Simulation summary

Calculations on a free-standing (011) slab of polar orthorhombic (Pca21) Hf0.5Zr0.5O2 with 8 cation layers (polar along c, Hf and Zr ordered in alternate layers, positive face with 3 adsorbed H2O minus 1 H⁺, negative face with 3 adsorbed H2O plus 1 H⁺, all per 37 Å²) with r²SCAN+rVV10 (remark: not checked against measurements) yield a change from the bulk in the spacing between cation layers 7 and 8 (counted from the polarization's positive face) of -4.0 %.